First-principles data

formula & case & theory & remark & result \\
\hline
otherwise H-terminated Si(110) & band of the Si-H stretch of SiH bonded to three Si (2 modes per cell) beside the reacting site before the step PH3(g) → PH2* + H* (at two bonded surface atoms (bare Ge and bare Ge)), slab model with a cell area of 1.3 nm² & r2SCAN+rVV10 & not checked against measurements & IR band intensity per simulation cell (electric field along the surface normal) 26 km/mol \\
Si$_{28}$B$_6$P$_4$O$_{75}$ glass (a borophosphosilicate with Si, B and P in the atomic proportions 14:3:2) & reaction Si-O + H2S → Si-SH + H-O of one molecule with one Si-O bond, at the saddle point for breaking a typical 1.62 Å bond between the Si under attack (4 O neighbors) and the leaving O (2 Si neighbors, bond angle 143°) & r2SCAN+rVV10 & the glass is a bond-switching model & q$_{Bader}$(attacked Si) 3.14 e; AIM charge on the departing oxygen atom -1.50 e; Bader charge on the S atom of the molecule -0.57 e; q$_{Bader}$(transferred H) 0.63 e \\